compound & space group & case & theory & result \\
\hline
W5AlN6 & P3m1 & - & HISS+SOC & DOS near E_F (about ±0.4 eV) 0.402 states/eV per atom \\
rhombohedral Cr5Al2CN2 & R-3m & spin-paired calculation & HSE & DOS near E_F (about ±0.4 eV) 0.656 states/eV per atom \\
tetragonal Ag12NiIn3 & P4/mmm & [001] axis strained uniaxially by +2.4% & GGA-PBEsol & DOS near E_F (about ±0.4 eV) 0.357 states/eV per atom; ΔE vs. the undeformed cell 1.418 meV atom⁻¹; axial stress under uniaxial loading (tensile positive) 1.268 GPa \\
cubic AuSbAs & P213 & at a pressure of 1 GPa & TPSS & DOS near E_F (about ±0.4 eV) 0.400 states/eV per atom \\